DFT results

We ran DFT (r2SCAN) on aluminum at the symmetric [1-10] tilt boundary Σ3 (112) of fcc copper (occupying Cu lattice sites, 6.39 solutes per nm²) and found that its shortest Al-Cu distance is 2.53 Å, its shortest Al-Al distance is 2.53 Å and its expansion normal to the boundary, relative to the clean one is 0.07 Å.